Simulation summary

* an isolated pair of neutral Rb and Te atoms, lowest electronic state found, spin-unrestricted: scalar-relativistic Hartree-Fock (remark: unlike r2SCAN's) net number of unpaired spins at a separation of 0.4 Å 3, net number of unpaired spins at a separation of 0.45 Å 5